PBE+D3(BJ) run on monoclinic In4PAs2Sb (space group Pm, monoclinic) (remark: doubtful: it includes the strain energy of another functional's geometry) finished: energy of formation = -0.11 eV/atom
PBE+U run on Sr2Ni3F10 (space group C2/m) finished: energy of formation = -3.06 eV/atom
r2SCAN run on orthorhombic NbMoV2O8 (space group Pmmm, orthorhombic) (remark: doubtful: it includes the strain energy of another functional's geometry) finished: energy of formation = -2.56 eV/atom
r2SCAN run on monoclinic Ni8GeSi7 (space group Cm, monoclinic) (remark: doubtful: it includes the strain energy of another functional's geometry) finished: energy of formation = -0.45 eV/atom
SevenNet-l3i5 (machine-learned potential) run on trigonal Cu2ZnSnO4 (space group P-3m1, trigonal) finished: energy of formation = -0.85 eV/atom
PET-OMat-S (machine-learned potential) run on orthorhombic Ta3NbC4 (space group Pmm2, orthorhombic) finished: energy of formation = -0.21 eV/atom
PBE+D3 run on hexagonal PbCdSe2 (space group P-6m2, hexagonal) (remark: doubtful: it includes the strain energy of another functional's geometry) finished: energy of formation = -0.32 eV/atom
PBE run on rhombohedral Cd5S2Se2Te (space group R3m, rhombohedral) finished: energy of formation = -0.57 eV/atom
PET-OMAD-S+D3(BJ) (machine-learned potential) run on trigonal Hf2S3Se (space group P3m1, trigonal) finished: energy of formation = -1.61 eV/atom
PBE run on L10 NiFe (space group P4/mmm, tetragonal) finished: energy of formation = -0.07 eV/atom
PBE+D3(BJ) run on trigonal Bi5AsSe3Te3 (space group P3m1, trigonal) finished: energy of formation = -0.19 eV/atom
PBEsol run on EuH2 (space group Pnma) finished: energy of formation = -0.66 eV/atom
r2SCAN run on cubic Cu2S (space group Pn-3m, cubic) finished: energy of formation = -0.14 eV/atom; vs experimental value: Cu2S (phase not stated): formation enthalpy = -80 kJ/mol (298 K)
LDA run on rhombohedral HfV2Nb2N5 (space group R3m, rhombohedral) (remark: doubtful: it includes the strain energy of another functional's geometry) finished: energy of formation = -1.51 eV/atom
rSCAN run on CdBr2, 2D slab finished: energy of formation = -1.17 eV/atom
MACE-MPA-0 (machine-learned potential) run on tetragonal CdSnSe2 (space group P4mm, tetragonal) (remark: doubtful: it includes the strain energy of another functional's geometry) finished: energy of formation = -0.26 eV/atom
r2SCAN run on monoclinic TaNbP2 (space group C2, monoclinic) (remark: doubtful: it includes the strain energy of another functional's geometry) finished: energy of formation = -1.07 eV/atom
LDA run on orthorhombic NbW2MoS8 (space group Pmm2, orthorhombic) finished: energy of formation = -1.19 eV/atom
PBE+U run on hexagonal BaCr4O9 (space group P-6c2, hexagonal) finished: energy of formation = -2.18 eV/atom
PBE run on orthorhombic Al3B3N5P (space group Amm2, orthorhombic) finished: energy of formation = -0.32 eV/atom
WC run on tetragonal ScNO4 (space group I4_1/amd, tetragonal) (remark: doubtful: it includes the strain energy of another functional's geometry) finished: energy of formation = -1.43 eV/atom
r2SCAN+D3(BJ) run on Sn5CdO6 (space group Pm) finished: energy of formation = -1.35 eV/atom
PBE run on Mn5FeSn2 (space group Amm2) finished: energy of formation = 0.11 eV/atom
MACE-MPA-0 (machine-learned potential) run on tetragonal CoAgAl2 (space group P4/mmm, tetragonal) (remark: not the ground state) finished: energy of formation = -0.19 eV/atom